A (110) slab of SnPtO$_4$ (space group I4$_1$md, No. 109) (thickness t = 6.9 Å) was studied in LDA (remark: doubtful: the gap is so narrow that the bands may be crossed or inverted), where its theoretical minimum direct band gap equals 0.076 eV.